Simulation summary

PBEsol gives a neutral silicon-on-titanium antisite defect (Si_Ti) in ordered TiSi0.5Ge0.5 (P2/m) (biaxially strained by +1.5% in the (001) plane (ordered-cell indices), supercell of 24 atoms) a D(E) averaged from about 0.4 eV below to about 0.4 eV above EF of 0.610 states/eV per atom.

PBEsol predicts that LaFe4P12 (Im-3) (remark: doubtful) has a D(E) averaged from about 0.4 eV below to about 0.4 eV above EF of 0.303 states/eV per atom.

PBEsol predicts that Ru3Cu (P-6m2) has a D(E) averaged from about 0.4 eV below to about 0.4 eV above EF of 0.742 states/eV per atom.

LDA predicts that gold replacing copper (Au_Cu) in Mg2Cu3Ag (R-3m) (x_Au = 16.7%) (remark: doubtful: the k-mesh, or the interpolation on it, may be too coarse) has a D(E) averaged from about 0.4 eV below to about 0.4 eV above EF of 0.363 states/eV per atom.